Computed values

According to r2SCAN+rVV10, a neutral tungsten-site vacancy (14-fold site) in WMoCr in P3m1, #156 (36-atom cell, from the pure elements) (remark: doubtful: it includes the strain energy of another functional's geometry) has an energy of formation of 4.0 eV.